Calculated properties

Q: What does r²SCAN give for Na2PtCuAl4Ge2 (P4mm)?
A: The heat of formation is -0.36 eV atom⁻¹.